Simulation summary

Crystal & Space group & Functional & Density of states within about 0.4 eV of the Fermi level [states/eV per atom] \\
\hline
IrPt₆Pd & P4/mmm & AM05 & 1.501 \\